Density: theory against experiment

### PbCu(SO4)(OH)2 (P21/m)
| source | value | notes |
|---|---|---|
| r2SCAN+rVV10 | 5.44 g/cm³ | calculated |
| r2SCAN+U+rVV10 | 5.44 g/cm³ | calculated |
| experiment | 5.35 g/cm³ | linarite, single crystal |
| experiment | 5.3 g/cm³ | linarite, specific gravity |

### CsDyZnSe3 (Cmcm)
| source | value | notes |
|---|---|---|
| r2SCAN+rVV10 | 5.61 g/cm³ | calculated |
| DFT (r2SCAN) | 5.43 g/cm³ | calculated |
| experiment | 5.59 g/cm³ | orthorhombic, 153 K, X-ray density |

### CdSnP2 chalcopyrite
| source | value | notes |
|---|---|---|
| hybrid DFT (HSE06) | 4.77 g/cm³ | calculated |
| r2SCAN+rVV10 | 4.82 g/cm³ | calculated |
| DFT-PBEsol | 4.85 g/cm³ | calculated |
| HSE06+D3 | 4.97 g/cm³ | calculated |
| HSEsol | 4.91 g/cm³ | calculated |
| DFT (r2SCAN) | 4.77 g/cm³ | calculated |
| DFT-PBE | 4.646 g/cm³ | calculated |
| DFT (LDA) | 4.99 g/cm³ | calculated |
| experiment | 4.853 g/cm³ | chalcopyrite, X-ray |

### Nb2O5 (P2)
| source | value | notes |
|---|---|---|
| hybrid DFT (HSE06) | 5.13 g/cm³ | calculated |
| experiment | 4.55 g/cm³ | H, 298 K, X-ray density |

### Ce3Si2S8Br (C2/c)
| source | value | notes |
|---|---|---|
| DFT (r2SCAN) | 4.01 g/cm³ | calculated |
| experiment | 4.087 g/cm³ | monoclinic, single crystal, X-ray density |

### LiAlSi4O10 (P2/c)
| source | value | notes |
|---|---|---|
| DFT (r2SCAN) | 2.38 g/cm³ | calculated |
| experiment | 2.4 g/cm³ | petalite, from specific gravity |

### Tc2O7 (Pbca)
| source | value | notes |
|---|---|---|
| DFT (r2SCAN) | 3.58 g/cm³ | calculated |
| r2SCAN+rVV10 | 3.91 g/cm³ | calculated |
| experiment | 3.5 g/cm³ | - |

### FeTaTe4 (Pmn21)
| source | value | notes |
|---|---|---|
| r2SCAN+rVV10 | 8.05 g/cm³ | calculated |
| experiment | 8.35 g/cm³ | β, single crystal, 295 K, crystal partly transformed by heating to 450 °C, poor refinement, single-crystal X-ray diffraction |

### Sr2MnMoO6 (Fm-3m)
| source | value | notes |
|---|---|---|
| DFT-PBEsol | 6.12 g/cm³ | calculated |
| experiment | 5.516 g/cm³ | (NH4)3FeF6 type, X-ray density |

### Ta2B (I4/mcm)
| source | value | notes |
|---|---|---|
| DFT-PBEsol | 15.41 g/cm³ | calculated |
| DFT (r2SCAN) | 15.2 g/cm³ | calculated |
| DFT-PBE | 15.02 g/cm³ | calculated |
| experiment | 15.21 g/cm³ | tetragonal, theoretical density |
| experiment | 15.18 g/cm³ | C16, X-ray density |
| experiment | 15.24 g/cm³ | X-ray density |

### Fe2O3 (R-3c)
| source | value | notes |
|---|---|---|
| DFT-PBEsol | 6.191 g/cm³ | calculated |
| DFT-PBE | 6.024 g/cm³ | calculated |
| DFT (r2SCAN) | 6.136 g/cm³ | calculated |
| experiment | 5.3 g/cm³ | haematite, specific gravity |
| experiment | 5240 kg/m³, or 5.24 g/cm³ | trigonal, 293 K |
| experiment | 5.2 g/cm³ | hematite, 298 K |
| experiment | 5.12 g/cm³ | hematite |

### Rh2O3 (Pbcn)
| source | value | notes |
|---|---|---|
| DFT (r2SCAN) | 8.31 g/cm³ | calculated |
| hybrid DFT (HSE06) | 8.452 g/cm³ | calculated |
| experiment | 8.36 g/cm³ | II, orthorhombic Pbna, 298 K, X-ray density |
| experiment | 8.28 g/cm³ | high-pressure orthorhombic, directly measured density |
| experiment | 8.35 g/cm³ | high-pressure orthorhombic, X-ray density |

### hcp Li
| source | value | notes |
|---|---|---|
| DFT (r2SCAN) | 0.55 g/cm³ | calculated |
| DFT-PBEsol | 0.574 g/cm³ | calculated |
| DFT-PBE | 0.572 g/cm³ | calculated |
| experiment | 0.544 g/cm³ | hcp, 78 K, X-ray diffraction |

### SrAl2SiO3N2 (P212121)
| source | value | notes |
|---|---|---|
| DFT (r2SCAN) | 3.63 g/cm³ | calculated |
| hybrid DFT (HSE06) | 3.62 g/cm³ | calculated |
| r2SCANh | 3.65 g/cm³ | calculated |
| experiment | 3.701 g/cm³ | orthorhombic, calculated from lattice parameters |

### K2LiAlH6 (R-3m)
| source | value | notes |
|---|---|---|
| DFT-PBE | 1.57 g/cm³ | calculated |
| DFT (r2SCAN) | 1.62 g/cm³ | calculated |
| experiment | 1.571 g/cm³ | - |

### Li7Sn3 (P21/m)
| source | value | notes |
|---|---|---|
| DFT-PBE | 3.66 g/cm³ | calculated |
| DFT (r2SCAN) | 3.69 g/cm³ | calculated |
| experiment | 3.72 g/cm³ | monoclinic, directly measured density |
| experiment | 3.67 g/cm³ | monoclinic, from lattice constants |